Computed values

Q: What does r2SCAN+D3(BJ) give for HfV2S6 (space group P-31m)?
A: The mass density is 4.584 g cm⁻³, the ⟨dNN⟩ is 2.398 Å, the unit cell dimension a is 5.866 Å, the cell length c is 5.747 Å and the average V-site bond length (6 nearest neighbors) is 2.386 Å.